Calculations on ordered V₃Sn₀.₅Ge₀.₅ (space group Pm3̄, No. 200) with HSE06 hybrid DFT yield a heat of formation of -0.27 eV/atom.
With DFT (PBEsol), we obtain for Ga₄AlBAs₆ (space group P3m1, No. 156) a bulk modulus K of 75 GPa.
Calculations on CsHgTlCl₆ (space group P312, No. 149) (+3% [112̄0] uniaxial strain) with r2SCAN meta-GGA yield an energy difference ΔE with respect to the unstrained lattice of 0.808 meV atom⁻¹ and an axial stress under uniaxial loading (tensile positive) of 0.263 GPa.
With PBEsol+SOC, we obtain for CsReCl₆ (space group R3̄m, No. 166) (pressure: 1 GPa) a calculated VBM–CBM gap of 0.00 eV.
Calculations on CuNCO (space group Cm) with DFT-LDA (remark: doubtful) yield a hole effective mass mh* harmonically averaged over directions of 3.471 m_e.
Calculations on C₂H₃P (space group Cmc2₁, No. 36) (pressure: 1.5 GPa) with r2SCAN+D3(BJ) yield a volume of 11.5 Å³ per atom.
Calculations on In₃GaAsSb₃ (space group R3m, No. 160) ((101̄0) biaxial strain, ε = -0.8%) with BEEF-vdW yield a volume of 33.6 Å³ per atom.
Calculations on delafossite PtCoO₂ with HISS yield a D(E) averaged from about 0.2 eV below to about 0.2 eV above EF of 0.053 states/eV per atom.
With HSE06+D3(BJ), we obtain for W₃SnSe₈ (space group P6̄m2, No. 187) a D(E) averaged from about 0.4 eV below to about 0.4 eV above EF of 0.125 states/eV per atom.
Calculations on ordered Hf₁.₅Ti₂.₅Zn (space group Amm2, No. 38) with rMS-RPBEl yield a D(E) averaged from about 0.2 eV below to about 0.2 eV above EF of 1.140 states/eV per atom.
With r2SCAN meta-GGA, we obtain for ordered LaSi₀.₂₅Ge₀.₇₅ (space group Cm, No. 8) a bulk modulus K of 67 GPa.
With MACE-MPA-0 (machine-learned potential), we obtain for In₅PBi₂Sb₂ (space group I4̄m2, No. 119) (remark: without LO-TO splitting) a highest-frequency Γ mode without LO–TO splitting of 265 1/cm.